HSE (33% exact exchange) defect energies in mass action run on Na-doped SnS (10^18.5 cm⁻³) grown at 280 °C with an anion share of 1 (remark: an upper limit) finished: log₁₀ of the charge carried by compensating defects in e per cm³ = 12
Our DFT code (r2SCAN) run on germanium–silicon with 50% silicon content, grown at 750 °C and doped with gallium to 10^17.9 atoms/cm³ (remark: an upper limit) finished: log₁₀ of the charge carried by compensating defects in e per cm³ = 12
Our DFT code (r2SCAN) run on crystal of CuGaO2 with magnesium doping of 10^20 per cm³, thermally annealed at 775 °C following 1100 °C growth at anion share 1 and copper share 0.5 under hydrogen at 10^−2 bar (remark: hydrogen from H2 or its compound with the anion, whichever gives it the lower chemical potential) finished: log₁₀ of the charge carried by compensating defects in e per cm³ = 16.18
Our DFT code (r2SCAN) run on Mg-doped AlN (10^16 cm⁻³) grown at 1400 °C with an anion share of 1 (remark: an upper limit) finished: log₁₀ of the charge carried by compensating defects in e per cm³ = 12
HSE (33% exact exchange) defect energies in mass action run on beryllium-doped GaAs with a dopant concentration of 10^18.42 cm⁻³, annealed at 550 °C after growth at 550 °C, an anion share of 0.52 and a hydrogen partial pressure of 10^−1 bar (remark: an upper limit) finished: log₁₀ of the charge carried by compensating defects in e per cm³ = 12
Our DFT code (r2SCAN) run on P-doped ZnTe (10^17.8 cm⁻³) grown at 900 °C with an anion share of 0.35 (remark: an upper limit) finished: log₁₀ of the charge carried by compensating defects in e per cm³ = 12
VASP (PBEsol with hybrid band edges) run on Sb-doped MoTe2 (10^20.1 cm⁻³) grown at 800 °C with an anion share of 0 (remark: an upper limit) finished: log₁₀ of the charge carried by compensating defects in e per cm³ = 12
Our DFT code (r2SCAN) run on Ge grown at 800 °C and doped with Ga to 10^20 cm⁻³ (remark: an upper limit) finished: log₁₀ of the charge carried by compensating defects in e per cm³ = 12
Our DFT code (r2SCAN) run on 4H-SiC:Al ([Al] = 10^17 cm⁻³, growth temperature 1600 °C, anion share 0.7) (remark: an upper limit) finished: log₁₀ of the charge carried by compensating defects in e per cm³ = 12
Our DFT code (r2SCAN) run on As-doped WSe2 (10^18.8 cm⁻³) grown at 1025 °C with an anion share of 0.25 (remark: an upper limit) finished: log₁₀ of the charge carried by compensating defects in e per cm³ = 12
VASP (PBEsol) run on diamond (C) containing 10^19.97 B atoms/cm³ after growth at 1700 °C (remark: an upper limit) finished: log₁₀ of the charge carried by compensating defects in e per cm³ = 12
Our DFT code (r2SCAN) run on Na-doped SnO (10^18.8 cm⁻³) grown at 550 °C with an anion share of 1 (remark: an upper limit) finished: log₁₀ of the charge carried by compensating defects in e per cm³ = 12